Simulation summary

Compound & Case & Theory & Remark & Si–Ti bond length [Å] & Shortest Si-Si bond distance [Å] & Si-Si bond length (max) [Å] & Silicon–fluorine bond distance to the adsorbate [Å] & Silicon–nitrogen bond distance to the adsorbate [Å] \\
\hline
clean C54-TiSi$_{2}$(001) & surface Si atom (bonded to Ti and 2 Si, and to F and N of the adsorbate; 0.7 Å above the adsorbate-free surface's top heavy atom) beside reacted NF3 (split into N (on Si and Ti), F (on Si) and 2 × F (on Ti)), adsorption density 0.64 nm⁻² & r2SCAN+rVV10 & the thin slab distorts; the surface is metastable, as it has a lower form; other products may be lower & 2.55 & 2.59 & 2.61 & 1.60 & 1.74 \\